| crystal | symmetry | case | method | remark | result |
|---|---|---|---|---|---|
| intermetallic ScPt₂Zn | P4/mmm, no. 123 | (110)-oriented surface, 7.0 Å slab | r2SCAN meta-GGA | - | DOS within ~0.2 eV of E_F 0.313 states/eV per atom |
| Ti3Ag | P4/nmm | (100) surface, 4.3 Å film | HSE03 | doubtful: the cell's symmetry or starting geometry may have kept it from a lower structure | DOS within ~0.2 eV of E_F 0.840 states/eV per atom |
| MoRu2Co | P-6m2 | (11-20) surface, 6.7 Å film | r2SCAN+rVV10 | - | DOS within ~0.2 eV of E_F 0.824 states/eV per atom; spin polarisation of the electronic states near the Fermi level -12.62 %; maximum site-projected spin moment 2.140 μ_B |
| intermetallic MgAu₄CuAl₂ | R3̄m, no. 166 | (101̄0)-oriented surface, 3.9 Å slab | DFT (PBEsol) | - | DOS within ~0.2 eV of E_F 0.369 states/eV per atom |
| In₃GaTe₄ (indium gallium telluride) | R3̄m, no. 166 | (112̄0)-oriented surface, 8.6 Å slab | HSE06 hybrid DFT | - | DOS within ~0.2 eV of E_F 0.261 states/eV per atom |
| intermetallic NbAu₄ | - | film with its surfaces parallel to the (0001) planes, around 12 Å thick, {111} surface in the parent cubic setting, substitutional Ag on the outermost Au sites | MGGAC | - | DOS within ~0.2 eV of E_F 0.484 states/eV per atom |
| intermetallic Ta₃NbV | C2/m, no. 12 | - | OFR2 | - | DOS within ~0.2 eV of E_F 1.466 states/eV per atom |
| Y₃Se₂ (yttrium selenide) | R3̄c, no. 167 | - | r2SCAN-L | - | DOS within ~0.2 eV of E_F 0.788 states/eV per atom |
| intermetallic CrPd₄ | I4/m, no. 87 | - | r2SCAN meta-GGA | not the ground state | DOS within ~0.2 eV of E_F 1.137 states/eV per atom; spin polarisation of the electronic states near the Fermi level 71.13 %; maximum site-projected spin moment 3.489 μ_B |
| intermetallic Ti₅Cu | Cmmm, no. 65 | (100)-oriented surface, 4.0 Å slab | TM | - | DOS within ~0.2 eV of E_F 1.510 states/eV per atom |
| ZrNbTe4 | C2/m | sheet, 2 layers | HSEsol | - | DOS within ~0.2 eV of E_F 0.453 states/eV per atom |
| La₂ZnVO₆ (lanthanum zinc vanadium oxide) | R3̄, no. 148 | - | DFT (PBEsol) | - | DOS within ~0.2 eV of E_F 0.484 states/eV per atom; spin polarisation of the electronic states near the Fermi level 100 %; maximum site-projected spin moment 0.787 μ_B |
| cerium disilicide | I4₁/amd, no. 141 | (110)-oriented surface, 10.0 Å slab | optB86b-vdW | doubtful: the average over energy may be far from the value at the Fermi level itself, and can even change the other way | DOS within ~0.2 eV of E_F 2.169 states/eV per atom |
| Cr₂Rh₂C (chromium rhodium carbide) | R3̄m, no. 166 | - | r2SCAN meta-GGA | - | DOS within ~0.2 eV of E_F 0.842 states/eV per atom |
| intermetallic MnRh₆Al₅ | Cmmm, no. 65 | (010)-oriented surface, 12.6 Å slab | r2SCAN meta-GGA | - | DOS within ~0.2 eV of E_F 0.316 states/eV per atom; spin polarisation of the electronic states near the Fermi level 3.84 %; maximum site-projected spin moment 3.889 μ_B |
| Ta₄N₅ (tantalum nitride) | - | film with its surfaces parallel to the (100) planes, ca. 14 Å thick, outermost nitrogen exchanged for oxygen | r2SCAN meta-GGA | - | DOS within ~0.2 eV of E_F 0.247 states/eV per atom |
| YMnC2 | P63/mmc | (11-20) surface, 5.0 Å film | HISS | doubtful: the cells may differ in a second way, such as a distortion that only some of them made, so their differences needn't come from the stated change | DOS within ~0.2 eV of E_F 0.169 states/eV per atom; spin polarisation of the electronic states near the Fermi level -30.70 % |
| intermetallic Ta₅Nb₆Pd | Immm, no. 71 | (001)-oriented surface, 20.6 Å slab | optPBE-vdW | - | DOS within ~0.2 eV of E_F 1.096 states/eV per atom |
| intermetallic BaCa₂Mg | - | film with its surfaces parallel to the (110) planes, thickness: approx. 12 Å, indexing: ordered cell | MS0 | - | DOS within ~0.2 eV of E_F 1.093 states/eV per atom |
| LaRu₂Sb₂ (lanthanum ruthenium antimonide) | - | film with its surfaces parallel to the (101) planes, ca. 8 Å thick, in the ordered crystal's own setting, outermost Sb sites occupied by P | MS0 | - | DOS within ~0.2 eV of E_F 0.884 states/eV per atom |
| intermetallic Sc₃Pt₄In | R3̄m, no. 166 | - | r2SCAN meta-GGA | - | DOS within ~0.2 eV of E_F 0.463 states/eV per atom |
| niobium disulfide | P6̄m2, no. 187 | two-dimensional structure, 2-layer | DFT-LDA | - | DOS within ~0.2 eV of E_F 0.817 states/eV per atom |
| intermetallic BaSr₂Ag₆ | P6/mmm, no. 191 | (101̄0)-oriented surface, 21.4 Å slab | HSE06 hybrid DFT | - | DOS within ~0.2 eV of E_F 0.326 states/eV per atom |
| intermetallic Ti₂Ni₃Cu₃ | R32, no. 155 | (101̄0)-oriented surface, 9.8 Å slab | DFT-LDA | - | DOS within ~0.2 eV of E_F 0.669 states/eV per atom |